Compound; Symmetry; Case; Theory; Result
Zr; P63/mmc; V migration by the vacancy mechanism, on Zr's site, paired with a vacancy of Zr; DFT-r2SCAN; "magnetic moment of V (at the transition state) 2.68 μB; relaxation volume (at the transition state) -16.0 Å³; shortest V-Zr distance (at the transition state) 2.61 Å"
MoSi2; I4/mmm; interstitial V; DFT-r2SCAN; "magnetic moment of V 0 μB; relaxation volume 22.7 Å³; shortest V-Si distance 2.29 Å; shortest V-Mo distance 2.40 Å"